Q: What does ωB97M-V/SMD//B3LYP-D4 with no outer waters give for the aqueous conversion of [VO(C6H7O7)(OH)(H2O)]⁺ (distorted octahedral, singlet, ligand bound by 1 alcohol O and 2 carboxyl O, protonated at carboxyl O ×3) to [VO(C6H6O7)(H2O)2]⁺ (octahedral, singlet, ligand bound by 1 alcohol O and 2 carboxyl O, protonated at carboxyl O ×2) (balanced by liquid water; ligand, in any protonation state: citrate) (remark: not checked against measurements)?
A: The standard Gibbs energy change (ΔG°, 25 °C) is 11.9 kJ mol⁻¹.

Q: What does LC-ωPBE-D3(BJ)/SMD//B3LYP-D4 with no outer waters give for the aqueous conversion of [Ni(C6H4O2)(H2O)4] (octahedral, triplet, ligand bound by 2 phenolic O) to [Ni(C6H5O2)(OH)(H2O)4] (octahedral, triplet, ligand bound by 1 phenolic O, protonated at phenolic O) (balanced by liquid water; ligand, in any protonation state: catecholate) (remark: not checked against measurements; a structure keeps a stray imaginary mode)?
A: The standard Gibbs energy change (ΔG°, 25 °C) is 35.0 kJ mol⁻¹.

Task: estimate the LC-ωPBE-D3(BJ)/SMD//B3LYP-D4 with no outer waters result for the aqueous conversion of [Ga(C3H4N2)(OH)(H2O)4]²⁺ (octahedral, singlet, ligand bound by 1 ring N, protonated at ring N) to [Ga(C3H4N2)(OH)(H2O)3]²⁺ (trigonal bipyramidal, singlet, ligand bound by 1 ring N, protonated at ring N) (balanced by liquid water; ligand, in any protonation state: imidazole) (remark: not checked against measurements).
Answer: standard Gibbs energy change (ΔG°, 25 °C) 5.7 kJ mol⁻¹

Task: estimate the r2SCAN-D4/SMD//B3LYP-D4 with no outer waters result for the aqueous conversion of [ReO3(H3SiO4)(H2O)2] (distorted octahedral, singlet, ligand bound by 1 O, protonated at O ×3) to [ReO3(H3SiO4)] (tetrahedral, singlet, ligand bound by 1 O, protonated at O ×3) (balanced by liquid water; ligand, in any protonation state: silicate) (remark: not checked against measurements).
Answer: standard Gibbs energy change (ΔG°, 25 °C) -12.9 kJ mol⁻¹

Q: What does ωB97M-V/SMD//B3LYP-D4 with no outer waters give for the aqueous conversion of [TeF(OH)3(H2O)] (distorted square pyramidal, singlet) to [TeF(OH)3] (seesaw, singlet) (balanced by liquid water) (remark: not checked against measurements)?
A: The standard Gibbs energy change (ΔG°, 25 °C) is -12.9 kJ mol⁻¹.

Task: estimate the ωB97M-V/SMD//B3LYP-D4 with no outer waters result for the aqueous conversion of [B(HO2)(OH)3]⁻ (tetrahedral, singlet, ligand bound by 1 O, protonated at O) to [B(O2)(OH)2]⁻ (tetrahedral, singlet, ligand bound by 2 O) (balanced by liquid water; ligand, in any protonation state: peroxide) (remark: not checked against measurements).
Answer: standard Gibbs energy change (ΔG°, 25 °C) 15.4 kJ mol⁻¹

Q: What does r2SCAN-D4/SMD//B3LYP-D4 with no outer waters give for the octahedral-to-trigonal-bipyramidal coordination change from singlet [CdF(H2O)5]⁺ to singlet [CdF(H2O)4]⁺ in water (balanced by liquid water) (remark: not checked against measurements)?
A: The standard Gibbs energy change (ΔG°, 25 °C) is 9.3 kJ mol⁻¹.

Q: What does ωB97M-V/SMD//B3LYP-D4 with 12 explicit outer waters and a learned potential's vibrations give for the aqueous conversion of [CoF3(OH)(H2O)2]²⁻ (octahedral, quartet) to [CoF3(OH)]²⁻ (tetrahedral, quartet) (balanced by liquid water) (remark: not checked against measurements; unsure by about 10 kJ/mol)?
A: The standard Gibbs energy change (ΔG°, 25 °C) is 15.0 kJ mol⁻¹.

Task: estimate the ωB97M-V/SMD//B3LYP-D4 with no outer waters result for the aqueous conversion of [SiO(C3H4O3)(OH)2]²⁻ (tetrahedral, singlet, ligand bound by 1 alcohol O) to [Si(C3H4O3)(OH)4]²⁻ (trigonal bipyramidal, singlet, ligand bound by 1 alcohol O) (balanced by liquid water; ligand, in any protonation state: L-lactate) (remark: not checked against measurements).
Answer: standard Gibbs energy change (ΔG°, 25 °C) 14.4 kJ mol⁻¹

Task: estimate the LC-ωPBE-D3(BJ)/SMD//B3LYP-D4 with no outer waters result for the aqueous conversion of [Ni(H2O)6]³⁺ (octahedral, doublet) to [Ni(H2O)6]³⁺ (octahedral, quartet) (remark: not checked against measurements).
Answer: standard Gibbs energy change (ΔG°, 25 °C) 42.4 kJ mol⁻¹

Q: What does ωB97M-V/SMD//B3LYP-D4 with no outer waters give for the aqueous conversion of [Cu(CH4N2S)(H2O)3]⁺ (distorted tetrahedral, singlet, ligand bound by 1 S) to [Cu(CH4N2S)(H2O)2]⁺ (T-shaped, singlet, ligand bound by 1 S) (balanced by liquid water; ligand, in any protonation state: thiourea) (remark: not checked against measurements)?
A: The standard Gibbs energy change (ΔG°, 25 °C) is -6.6 kJ mol⁻¹.

Q: What does ωB97M-V/SMD//B3LYP-D4 with no outer waters give for the aqueous conversion of [Zn(NCS)(H2O)5]⁺ (octahedral, singlet, ligand bound by 1 N) to [Zn(NCS)(H2O)4]⁺ (trigonal bipyramidal, singlet, ligand bound by 1 N) (balanced by liquid water; ligand, in any protonation state: thiocyanate) (remark: not checked against measurements)?
A: The standard Gibbs energy change (ΔG°, 25 °C) is 3.5 kJ mol⁻¹.